Simulation summary

crystal; symmetry; system; functional; calculated VBM–CBM gap [eV]; experimental value
tetragonal HfZrGe2O8; No. 82; under biaxial strain of +1.6% in the (001) plane, other dimensions fixed; HSE06@PBE; 5.5; -
CuAu-type GaInAs2; -; -; r2SCAN0; 1.6; Ga0.5In0.5As (alloy): band gap 0.8 eV (polycrystal, 100 K, direct, n = 5e16 to 2.5e18 cm-3, photoconductivity)
trigonal Hg4SSe2Te; No. 156; -; HSE03; 0.0; -
orthorhombic SnGeSi2O8; No. 47; uniaxial [010] strain of +2.4%, laterally clamped; LDA; 1.8; -
tetragonal potassium pertechnetate (KTcO4); No. 88; under an applied pressure of 3 GPa; r²SCAN; 3.6; -
orthorhombic CsNa4; No. 71; -; r²SCAN; 0.0; -
hexagonal AgAuSc2O4; No. 187; -; LAK; 2.1; -
BiNbSe4; Cmmm; -; HSE; 0.0; -
trigonal In2Ga6Se5S3; No. 156; uniaxial strain ε = +1.6% along [11-20]; HSE06@PBE; 1.3; -
thallium fluoride (TlF); -; 2D sheet; LDA; 3.4; -
orthorhombic CoMnCSe; No. 31; keeping the CoMnCTe lattice; GGA-PBEsol; 0.0; -
CoCdSb2S2; Pm; -; r²SCAN; 0.0; -